First-principles data

Compound; Space group; System; Method; Result
TiRh3; -; film with its surfaces parallel to the (111) planes, about 13 Å thick, with Co for the outermost Rh; PBEsol; E_vac − E_F 4.7 eV
ordered ZrS1.75Se0.25; Cm; ultrathin sheet, 3 layers; LDA; calculated band-gap energy 0.8 eV
ordered Sn0.2Ge0.4Si0.4(001); C2/m; 11.0 Å film, hydrogen-capped; PBEsol; ionization energy 4.5 eV
SiSTe; P21/c; ultrathin sheet, 1 layer; TASK; conduction band minimum below the vacuum level 2.8 eV
Cu3NiTe3Se; R3m; -; PBEsol; enthalpy of formation 0.0 eV per atom
ZrO2 (zirconium oxide); C2/m; (001) face, 13.0 Å film; HSE06; "mean nearest-neighbor separation 1.999 Å; film thickness t from the outermost nuclear positions 11.97 Å; closest atom–atom distance 1.949 Å"
KAlSe2; C2/c; -; HSE06; atomic volume 31 Å³ per atom
SnMoS3Se; C2/m; ultrathin sheet, 1 layer; r2SCAN; DOS within ~0.2 eV of E_F 0.341 states/eV per atom